First-principles data

We ran HSE06 ΔSCF on r2SCAN geometries on a pair made of an In vacancy and a Ga-on-Zn antisite in indium gallium zinc oxide [P2/m, monoclinic] (Ga and Zn ordered in rows, charge -2, on the In site with 6 O at 2.15 to 2.21 Å, atom: O with 1 Ga at 1.82 Å and 2 In at 2.11 Å, 1.8 Å from the defect) (remark: such values missed their lab check) and found that its O 1s core-level shift relative to the same site in the perfect crystal is -0.90 eV and its O 1s core-level binding energy shift relative to the average over O sites in the perfect crystal is -1.13 eV.

When an O atom (bonded to 4 Hf at 2.09 to 2.44 Å; 2.7 Å from the defect's centre; 2.5 Å into the monoclinic HfO2 from the interface) at an O vacancy (charge -2; 1.8 Å into the monoclinic HfO2 from the interface) in a stack of monoclinic HfO2(001) on amorphous SiO2 is calculated with HSE06 ΔSCF (remark: atoms' shifts narrowly missed their lab check; one small model of the interface), the ΔBE (O 1s, same atom, with defect minus without) is -0.43 eV.

We ran HSE06 ΔSCF on r2SCAN geometries on an O atom (neighbours Ga at 1.77 Å (which has 4 O), Zn at 1.88 Å (4 O), Zn at 1.97 Å (4 O)) in In-Ga-Zn oxide (amorphous, 2:1:3 metal atomic ratio) (melt-quench model no. 2, without defects) (remark: not checked against measurements; a learned potential made the glass) and found that its ΔBE(O 1s) relative to the O mean in the defect-free film is -0.15 eV.

We ran r2SCAN ΔSCF on the O atom (of those within 4 Å) whose 1s level changes most at an O vacancy holding one H (charge +1) in amorphous InZnO_x (In/Zn = 1/3) (remark: not checked against measurements; a learned potential made the glass; without the cell's charged background, about 0.2 eV higher per unit of positive charge; some sites aren't minima in HSE06; some sites include a lasting rearrangement of the glass) and found that its O 1s XPS binding-energy shift from the element's mean in the defect-free film (12-site average) is 0.15 eV, its Eb(O 1s, lowest of 12 sites) − Eb(O 1s, defect-free film mean) is -0.46 eV and its O 1s BE shift vs. the defect-free film's O mean (highest of 12 sites) is 0.56 eV.

We ran HSE06 ΔSCF on r2SCAN geometries on an interstitial Ir atom in monoclinic hafnium dioxide (charge +1, atom: O with 1 Ir at 2.06 Å and 3 Hf at 2.11 to 2.24 Å, 2.1 Å from the defect) (remark: such values missed their lab check) and found that its O 1s core-level shift relative to the same site in the perfect crystal is 0.97 eV and its O 1s core-level binding energy shift relative to the average over O sites in the perfect crystal is 0.71 eV.

When an O atom (neighbours Zn at 1.96 Å (which has 4 O), In at 2.05 Å (5 O), Zn at 2.09 Å (5 O), Zn at 2.27 Å (4 O); 2.55 Å from the defect) at interstitial H (charge -1; as H on metal; nearest metals Zn at 1.6 Å, Zn at 1.7 Å, Ga at 2.3 Å, Zn at 2.8 Å and In at 3.1 Å) in In-Ga-Zn oxide (amorphous, 1:3:6 metal atomic ratio) is calculated with r2SCAN ΔSCF (remark: not checked against measurements; a learned potential made the glass; usually not the lowest form at this charge; without the cell's charged background, about 0.2 eV higher per unit of positive charge), the ΔBE(O 1s) relative to the O mean in the defect-free film is -0.32 eV.

We ran r2SCAN ΔSCF on an O atom (of a hydroxyl; neighbours Ga at 1.84 Å (which has 4 O), Ga at 1.89 Å (5 O); H at 1.044 Å; 1.04 Å from the defect) at interstitial H (charge +1; as a hydroxyl; nearest metals Ga at 2.3 Å, Ga at 2.4 Å, Zn at 2.4 Å, Ga at 2.7 Å and Ga at 2.8 Å) in amorphous GaZnO_x (Ga/Zn = 5/1) (remark: a learned potential made the glass; without the cell's charged background, about 0.2 eV higher per unit of positive charge) and found that its ΔBE(O 1s) relative to the O mean in the defect-free film is 0.95 eV.

We ran LAK ΔSCF on r2SCAN geometries on an O atom (neighbours Ga at 1.85 Å (which has 3 O), In at 2.10 Å (5 O), In at 2.22 Å (6 O); 2.73 Å from the defect) at an O vacancy holding one H (charge +1; as H on metal; the missing O was bonded to 1 In, 1 Ga and 1 Zn; nearest metals Ga at 1.7 Å, Zn at 1.9 Å, In at 2.9 Å, Zn at 3.5 Å and Ga at 3.5 Å) in amorphous In-Ga-Zn oxide (In:Ga:Zn = 1:2:1) (remark: not checked against measurements; a learned potential made the glass; includes a lasting rearrangement of the glass; without the cell's charged background, about 0.2 eV higher per unit of positive charge) and found that its ΔBE(O 1s) relative to the O mean in the defect-free film is 0.03 eV.

When an O atom (bonded to Mo, and to 2 W of the surface) of intact adsorbed MoO2Cl2 on adsorbate-free W(110) (adsorption density 0.88 nm⁻²) is calculated with RPBE ΔSCF on r2SCAN+rVV10 geometries (remark: not checked against measurements; partly dissociated, with a bond stretched by over 18%; at best metastable, as a reacted form is lower), the O 1s XPS chemical shift referenced to O bonded to Mo in the free MoO2Cl2 molecule after addition of the adsorbate-free surface's work function is -3.26 eV.

When the O atom (of those within 4 Å) whose 1s level changes most at an O vacancy holding one H (charge +1) in amorphous InZnO_x (In/Zn = 2/1) is calculated with LAK ΔSCF on r2SCAN geometries (remark: not checked against measurements; a learned potential made the glass; without the cell's charged background, about 0.2 eV higher per unit of positive charge; some sites include a lasting rearrangement of the glass), the O 1s XPS binding-energy shift from the element's mean in the defect-free film (6-site average) is 0.11 eV, the Eb(O 1s, lowest of 6 sites) − Eb(O 1s, defect-free film mean) is -0.27 eV and the O 1s BE shift vs. the defect-free film's O mean (highest of 6 sites) is 0.58 eV.

We ran PBEsol ΔSCF on r2SCAN+rVV10 geometries on an O atom (in Cl3H2Hf2O3; bonded to H and 2 Hf) of the adsorbed product of the step Hf-O-H* + HfCl4 → Hf-O-HfCl3* + HCl (earlier: HfCl4 binds at O-H and loses Cl as HCl, then H2O replaces the grafted group's Cl with OH, releasing HCl (three times)) on α-cristobalite SiO2(101) with 4.9 single silanols per nm² (coverage 0.61 per nm²) (remark: not checked against measurements; the product may have lower forms) and found that its ΔEB(O 1s) relative to O bound to 2 H in H2O(g) is -1.38 eV.

When an O atom (bonded to 3 Zr at 2.06 to 2.12 Å; 4.9 Å from the defect's centre; 4.0 Å into the amorphous ZrO2 from the interface) at an O vacancy (charge 0; 0.3 Å into the amorphous Al2O3 from the interface) in a stack of a-ZrO2 on a-Al2O3 is calculated with HSE06 ΔSCF (remark: atoms' shifts narrowly missed their lab check; one small model of the interface), the O 1s core-electron binding energy shift (ΔCEBE), zeroed at the interior average of the amorphous ZrO2 film without the defect is -0.22 eV.

When an O atom (bonded to 4 Al at 1.77 to 2.28 Å; 4.8 Å into the amorphous Al2O3 from the interface) in a stack of Al2O3 on In-terminated InP(001) is calculated with r2SCAN ΔSCF on HSE06 geometries (remark: atoms' shifts narrowly missed their lab check; one small model of the interface), the O 1s CLS vs. mean BE inside a-Al2O3 is -0.37 eV.

When Ag on In's site in bixbyite In2O3 [Ia-3] (charge 0, on the In site with 6 O at 2.13 to 2.23 Å, atom: O with 3 In at 2.06 to 2.13 Å and 1 Ag at 2.53 Å, 2.5 Å from the defect) is calculated with PBEsol ΔSCF on r2SCAN geometries (remark: such values missed their lab check), the O 1s core-level shift relative to the perfect crystal is -0.58 eV.

We ran HSE06 ΔSCF on r2SCAN geometries on an O atom (neighbours Zn at 1.92 Å (which has 3 O), In at 2.10 Å (5 O), In at 2.12 Å (6 O); 2.68 Å from the defect) at interstitial H (charge -1; as H on metal; nearest metals Zn at 1.7 Å, Zn at 1.7 Å, In at 2.5 Å, Ga at 3.0 Å and Zn at 3.2 Å) in In-Ga-Zn oxide (amorphous, 2:1:1 metal atomic ratio) (remark: not checked against measurements; a learned potential made the glass; usually not the lowest form at this charge; without the cell's charged background, about 0.2 eV higher per unit of positive charge) and found that its ΔBE(O 1s) relative to the O mean in the defect-free film is -0.72 eV.

We ran r2SCAN ΔSCF on the O atom (of those within 4 Å) whose 1s level changes most at an O vacancy holding one H (charge +1) in amorphous In-Ga-Zn oxide (In:Ga:Zn = 2:3:1) (remark: not checked against measurements; a learned potential made the glass; without the cell's charged background, about 0.2 eV higher per unit of positive charge; some sites include a lasting rearrangement of the glass) and found that its O 1s XPS binding-energy shift from the element's mean in the defect-free film (6-site average) is 0.18 eV, its Eb(O 1s, lowest of 6 sites) − Eb(O 1s, defect-free film mean) is -0.30 eV and its O 1s BE shift vs. the defect-free film's O mean (highest of 6 sites) is 0.66 eV.